Within r2SCAN, Ba substituting for Ti in cubic TiS2 in Fd-3m (1 in 16) (remark: doubtful) is found to have a ΔE_sub of 2.50 eV.